First-principles data

an O vacancy with added H near the interface of SiO2 on the polar faces of GaN, 1.4 Å into the amorphous SiO2 from interface 2, the N face, (000-1), of GaN against SiO2 / r2SCAN (remark: one site in one model; the passivant doesn't stay bonded at the defect; not checked against measurements) / binding energy (positive if bound) relative to interstitial H 3.9 Å into the amorphous SiO2 (Fermi level at the CBM of GaN) -0.07 eV